First-principles data

| formula | system | method | CBM depth below vacuum [eV] |
|---|---|---|---|
| BaSb2Te4 | freestanding sheet | GGA-PBEsol | 4.6 |